First-principles data

| Compound | Symmetry | System | Method | Result |
|---|---|---|---|---|
| Y2Pt3Pd3 | Pmmm | at the lattice parameters of Sc2Pt3Pd3 | PBEsol | R(589 nm) 45.41 %; refractive index at 589 nm 4.468; imaginary refractive index (589 nm) 1.685; refractive index at 193 nm 1.264; imaginary refractive index (193 nm) 2.251 |
| calcium | I4/mmm | - | PBEsol | elastic constant C44 15.72 GPa |